Calculated properties

crystal  case  theory  remark  average static dielectric constant  static relative permittivity along the a axis  static dielectric constant along b  static ε$_{r}$ along c
Sr-doped rock-salt CaO (2 Sr replacing Ca in 16 formula units)  one quasi-random cell, stress-free, space group Fmmm, pseudocubic axes a ≤ b ≤ c, single domain at 0 K and fixed strain  LDA  the same calculation in r2SCAN+rVV10 missed its lab check  16.2  16.2  16.2  16.4